Simulation summary

r²SCAN predicts that B substituting for C (BC) in tetragonal U2RhC2 (I4/mmm) (1-in-10 replacement) (remark: doubtful) has a ΔE_sub of 1.10 eV.
MACE-MPA-0 (machine-learned potential) gives Zr substituting for Y (ZrY) in tetragonal Mg2Y (I41/amd) (1-in-8 replacement) a ΔE_sub of 0.46 eV.
HSE06 predicts that Pb substituting for In (PbIn) (site 7 of 7) in monoclinic In7AsSb6 (Cm) (1-in-21 replacement) (remark: doubtful: it includes the strain energy of another functional's geometry) has a ΔE_sub of 1.24 eV.
MS0 predicts that In substituting for Cd (InCd) (site 2 of 4) in trigonal Cd4Zn2S3Te3 (P3m1) (1-in-12 replacement) (remark: doubtful: it includes the strain energy of another functional's geometry) has a ΔE_sub of 0.96 eV.
LDA gives Ga substituting for Si (GaSi) (6-fold site) in hexagonal ZrNi6Si4 (P-6m2) (1-in-12 replacement) (remark: doubtful: it includes the strain energy of another functional's geometry) a ΔE_sub of 0.53 eV.
r²SCAN predicts that Fe substituting for Nb in TaNbMo2S8 (Pmm2) (1 in 4) (remark: doubtful: it includes the strain energy of another functional's geometry) has a ΔE_sub of 2.12 eV.
optB86b-vdW predicts that Br substituting for S (BrS) in sulphotsumoite (Bi3Te2S) (1-in-6 replacement) (remark: doubtful: it includes the strain energy of another functional's geometry) has a ΔE_sub of -0.33 eV.
HSE06 gives Hf substituting for Cu (site 2 of 2) in Cu2ZnGeTe4 (I-4) (1 in 8) (remark: doubtful: it includes the strain energy of another functional's geometry) a ΔE_sub of 0.69 eV.
SevenNet-l3i5 (machine-learned potential) gives S substituting for Te (STe) (site 2 of 5) in monoclinic SnGe7Se3Te5 (Pm) (1-in-10 replacement) a ΔE_sub of -0.24 eV.
PET-OMat-S (machine-learned potential) gives Li substituting for In (LiIn) (site 1 of 2) in super-Cmcm InSb (1-in-12 replacement) a ΔE_sub of -0.39 eV.
r2SCAN+rVV10 gives Ga substituting for Sn (GaSn) (site 1 of 2) in monoclinic Sn2GeSi11 (Cm) (1-in-6 replacement) (remark: doubtful) a ΔE_sub of -0.41 eV.
r2SCAN+D3(BJ)-ATM gives Cs substituting for Ba (CsBa) in cubic BaCuSi (P213) (1-in-8 replacement) (remark: doubtful: it includes the strain energy of another functional's geometry) a ΔE_sub of 1.85 eV.